{"formula": "MnFeCo4Ga2", "sg": "R-3m", "case": "R-3m order with 50% unlike pairs", "xc": "MACE-MPA-0 (machine-learned potential)", "elastic stiffness constant C44 [GPa]": 78.44, "highest Γ-point phonon frequency of the simulation cell [cm-1]": 247.4, "ΔE relative to the R-3m ordered structure (100% unlike pairs) [meV per atom]": 53.82, "Poisson's ratio ν_H in the Hill approximation": 0.284, "speed of sound (longitudinal, polycrystalline) [km/s]": 5.903, "speed of sound (shear waves, polycrystal) [km/s]": 3.242}
{"formula": "Y2Co5Sb2", "sg": "P4/mmm", "xc": "r2SCAN", "remark": "doubtful", "elastic stiffness constant C44 [GPa]": 12.27, "atomic orbital magnetic moment (most magnetic element) [μ_B]": 0.070, "Poisson's ratio ν_H in the Hill approximation": 0.384, "speed of sound (longitudinal, polycrystalline) [km/s]": 3.846, "speed of sound (shear waves, polycrystal) [km/s]": 1.672, "Debye temperature derived from elastic moduli [K]": 216.3}